Calculated properties

According to PBE0-D3(BJ), the gas-phase reaction Re(CO)4 → Re(CO)3 + CO has a Re-L bond length in the reactant (L = leaving ligand, bound through C) of 1.987 Å, a total Wiberg-Mayer bond order to the leaving ligand of 0.90, a relaxed force constant of the bond that breaks of 260 N/m, a net charge on the dissociating ligand in the undissociated reactant from Bader analysis of -0.26 e and an electronic dissociation energy with fragments kept at their geometries in the reactant of 251 kJ mol⁻¹.